Within DD-PBE0 on HSE06 geometries, zinc on the gallium site neighboring manganese on the gallium site in α-gallium nitride (charge -1, spin 2, about Cs symmetry, nucleus: N with 1 Mn at 1.89 Å, 2 Ga at 1.91 Å and 1 Zn at 2.09 Å, 1.89 Å from the atom with the most spin) is found to have a ¹⁴N Fermi contact hyperfine constant of -0.96 MHz, a nitrogen-14 anisotropic hyperfine parameter (A∥ − a)/2 of -1.91 MHz and an integrated spin magnetization in the atom's Voronoi volume of -0.055 electrons.

Within HSE06 hybrid DFT, rhenium on the aluminum site in 2H-aluminum nitride (charge -1, spin 5/2, about C3v symmetry, nucleus: N with 3 Al at 1.85 Å and 1 Re at 2.09 Å, 2.09 Å from the atom with the most spin) is found to have a ¹⁴N Fermi contact hyperfine constant of -0.44 MHz, a nitrogen-14 anisotropic hyperfine parameter (A∥ − a)/2 of -0.65 MHz, a ¹⁴N quadrupole coupling constant e²qQ/h of 0.84 MHz, a quadrupolar asymmetry parameter ηQ of 0.00, an integrated spin magnetization in the atom's Voronoi volume of 0.194 electrons and a site-projected net spin of p character (PAW sphere) of 0.051 electrons.